{"compound": "monoclinic HfTi2VO8", "space_group": "Cm", "method": "PBE", "net magnetic moment [μB per atom]": 0.08}
{"compound": "monoclinic Ca2Ti2MnO8", "space_group": "C2/m", "system": "(110) face, 15.6 Å slab", "method": "optB88-vdW", "net magnetic moment [μB per atom]": 0.23}
{"compound": "tetragonal Mn2CoNi", "space_group": "P4/mmm", "system": "(110) face, 4.0 Å slab", "method": "PBE", "net magnetic moment [μB per atom]": 2.16}
{"compound": "tetragonal CoNiAl2", "space_group": "I4/mmm", "system": "(100) face, 8.1 Å slab", "method": "PBE", "net magnetic moment [μB per atom]": 0.03}
{"compound": "monoclinic Fe2P2S3Se3", "space_group": "Cm", "system": "two-dimensional (2D) nanosheet, thickness of 2 layers", "method": "LDA", "net magnetic moment [μB per atom]": 0.77}
{"compound": "LaMnAs", "system": "(100) slab, ≈8-Å-thick layer with the outermost La substituted by Y, indices in the ordered crystal's lattice basis", "method": "r2SCAN", "net magnetic moment [μB per atom]": 0.71}
{"compound": "monoclinic Mn2CoZnF8", "space_group": "P2/m", "method": "PBE+U", "net magnetic moment [μB per atom]": 1.08}
{"compound": "RhCoPt2", "space_group": "C2/m", "system": "(010) surface, 5.4 Å film", "method": "PBEsol", "net magnetic moment [μB per atom]": 0.89}